Formula	Symmetry	Functional	Result
rhombohedral Na4ZnP2	R-3m, No. 166	derived from AMSET without the carriers' screening of phonons (r2SCAN's bands fitted to HSE06's, with spin-orbit coupling), and from the phonons' Boltzmann equation (r2SCAN+rVV10)	ZT_max (p-type, T = 900 K, κ_ph scaled from 300 K) 0.618
hexagonal InHf4N3	P-6m2, No. 187	r2SCAN	formation energy per atom -1.5 eV/atom